Simulation summary

Task: estimate the r2SCAN result for PbHgF8 (space group C2/m).
Answer: average volume per atom 15 A^3/atom

Q: What does r2SCAN give for Rb₂FeO₃ (rubidium iron oxide) (space group C2/c)?
A: The average volume per atom is 17 A^3/atom.

Q: What does r2SCAN+rVV10 give for NaCo₃O₆ (sodium cobalt oxide) (space group Cm)?
A: The average volume per atom is 11 A^3/atom.

Task: estimate the r2SCAN result for Ba₂FeP₂ (barium iron phosphide) (space group Ibam).
Answer: average volume per atom 28 A^3/atom

Task: estimate the HSE06 result for NbSr₂O₃N (space group Cmc2₁).
Answer: average volume per atom 15 A^3/atom

Q: What does r2SCAN give for ZrTc₂O₆ (zirconium technetium oxide) (space group P3̄1m)?
A: The average volume per atom is 12 A^3/atom.

Q: What does PBE give for KCuMnS₂ (potassium copper manganese sulfide) (space group Cmmm)?
A: The average volume per atom is 20 A^3/atom.

Q: What does r2SCAN give for ThCo₂As₂ (thorium cobalt arsenide) (space group I4/mmm)?
A: The average volume per atom is 17 A^3/atom.

Q: What does HSE06+D3 give for ReNbO₄Cl₄ (space group Cm)?
A: The average volume per atom is 20 A^3/atom.

Task: estimate the r2SCAN result for Rb₃AcV₂O₈ (rubidium actinium vanadium oxide) (space group P3̄m1).
Answer: average volume per atom 19 A^3/atom

Task: estimate the r2SCAN+U result for TbAcFe₂O₆ (terbium actinium iron oxide) (space group Pmc2₁).
Answer: average volume per atom 12 A^3/atom

Q: What does r2SCAN give for CsNaSnTe5 (space group I4/mcm)?
A: The average volume per atom is 36 A^3/atom.

Q: What does PBE give for Y₅Ni₂Te₂ (yttrium nickel telluride) (space group Cmcm)?
A: The average volume per atom is 25 A^3/atom.

Task: estimate the r2SCAN+rVV10 result for intermetallic CsAg (space group Pm3̄m).
Answer: average volume per atom 41 A^3/atom

Task: estimate the r2SCAN result for BaCe₂YbO₆ (barium cerium ytterbium oxide) (space group R3).
Answer: average volume per atom 16 A^3/atom

Task: estimate the r2SCAN result for intermetallic Nb₅NiAuGa (space group Fmmm).
Answer: average volume per atom 17 A^3/atom

Q: What does r2SCAN give for BaCuSb₂ (barium copper antimonide) (space group P4/nmm)?
A: The average volume per atom is 29 A^3/atom.

Q: What does r2SCAN give for MgB2O4 (space group C2/c)?
A: The average volume per atom is 8 A^3/atom.

Task: estimate the r2SCAN+U result for CoCa₂TeO₆ (space group P2₁/c).
Answer: average volume per atom 12 A^3/atom

Q: What does r2SCAN+rVV10 give for Cs₂CuAuBr₆ (cesium copper gold bromide) (space group P4/mmm)?
A: The average volume per atom is 31 A^3/atom.

Task: estimate the PBE result for intermetallic GdPt₉ (space group R3̄m).
Answer: average volume per atom 17 A^3/atom

Q: What does r2SCAN+rVV10 give for Cs2Au2ICl5 (space group Cmmm)?
A: The average volume per atom is 31 A^3/atom.

Task: estimate the r2SCAN+rVV10 result for AcLaBa₃Sb₂Se₃ (space group R3m).
Answer: average volume per atom 37 A^3/atom

Task: estimate the r2SCAN result for Yb₃BiN (ytterbium bismuth nitride) (space group Pm3̄m).
Answer: average volume per atom 22 A^3/atom